With r²SCAN+rVV10, we obtain for Si2Se [Cmcm] (at 2 GPa) a volume of 21.8 Å³ per atom. Calculations on BaPt$_2$BAs [I4mm] with optB86b-vdW yield a formation energy of -0.51 eV per atom. With DFT (r2SCAN), we obtain for RbSnSb [R3m] (remark: without LO-TO splitting) a highest zone-center phonon of 175 cm⁻¹. Calculations on ScAgCuZn intermetallic [F$\bar{4}$3m] with HSEsol yield an elastic constant C44 of 40.58 GPa, a Poisson's ratio (Hill average) of 0.384, a longitudinal speed of sound in a polycrystal of 4.325 km/s, a transverse speed of sound in a polycrystal of 1.879 km/s and an elastic Debye temperature of 251.5 K. Calculations on CuAgZnSiTe4 [I-4] with SOGGA yield a calculated band gap of 0.15 eV. Calculations on ordered P$_2$Se$_{0.5}$Te$_{2.5}$ [C2/m] with PET-OMat-S (machine-learned potential) yield a lowest optical phonon at the zone centre (negative if imaginary) of -128.7 cm⁻¹. Calculations on Sr2MgSb2 [Cmc21] (-1.6% uniaxial strain along [001]) with AM05 yield an energy relative to the unstrained cell of 0.638 meV/atom and a uniaxial stress, positive in tension of -0.348 GPa. Calculations on ordered AuBr$_{1.5}$Cl$_{0.5}$ [Pm] with HSE06+D3(BJ) yield a formation energy of -0.17 eV per atom. With DFT (r2SCAN), we obtain for ordered Cs$_{0.5}$Na$_{0.5}$S [Imm2] an electron effective mass of 0.67 electron masses. With DFT (r2SCAN), we obtain for strontium stannate [C2/m] a formation energy of -2.36 eV per atom. With hybrid DFT (HSE06), we obtain for A15 Nb$_3$In a formation energy of -0.04 eV per atom. Calculations on LaAgGa$_2$Al intermetallic [I$\bar{4}$m2] with DFT (r2SCAN) yield a density of states within about 0.2 eV of the Fermi level of 0.249 states/eV per atom, a shear modulus (Hill average) of 53.49 GPa, a Young's modulus (Hill average) of 132.2 GPa, an elastic constant C11 of 145.6 GPa, an elastic constant C12 of 41.49 GPa and an elastic constant C13 of 57.74 GPa. With evGW@r²SCAN, we obtain for Zn$_3$Be$_3$Se$_5$Te [P3m1] a calculated smallest direct gap of 3.491 eV. Calculations on ordered Si$_{1.5}$Ge$_{0.5}$C$_3$ [Cm] (-1.5% (100) biaxial strain) with hybrid DFT (HSE06) yield a volume of 9.8 Å³ per atom. With QSGW, we obtain for the magnesium aluminum selenide MgAl$_2$Se$_4$ [I$\bar{4}$2m] ((001) biaxial strain, ε$_∥$ = +3%, ε$_⊥$ = 0) a calculated band gap of 3.88 eV. With rVV10, we obtain for TiS2Br2 [C2/m] a bulk modulus of 26 GPa.